Simulation summary

fragmentation of Rh(111)-bound BH2OC(CF3)(CHC(CF3)(O)) into BH2 and hexafluoroacetylacetonate (hfac) adsorbates, hfac: hexafluoroacetylacetonate by rev-vdW-DF2 (remark: the barrier may be far too high, as the path may not begin at the reactant's lowest pose) → B–O distance in the transition state, breaking bond 1.93 Å, magnitude of the TS imaginary frequency with the slab atoms held fixed 284 cm^-1, net Bader charge of the adsorbate at the transition state -0.91 e, ΔE_ZPE‡ for the forward reaction -0.01 eV
BH2OC(CH3)(CHC(CH3)(O))* → acac* + BH2* on Ru(0001), acac: acetylacetonate by rev-vdW-DF2 → B–O distance in the transition state, breaking bond 1.99 Å, magnitude of the TS imaginary frequency with the slab atoms held fixed 184 cm^-1, net Bader charge of the adsorbate at the transition state -1.03 e, ΔE_ZPE‡ for the forward reaction -0.06 eV
dissociation of adsorbed BO into adsorbed B and O on Mo(321) by rev-vdW-DF2 → B–O distance in the transition state, breaking bond 2.10 Å, magnitude of the TS imaginary frequency with the slab atoms held fixed 330 cm^-1, net Bader charge of the adsorbate at the transition state -1.46 e, ΔE_ZPE‡ for the forward reaction -0.03 eV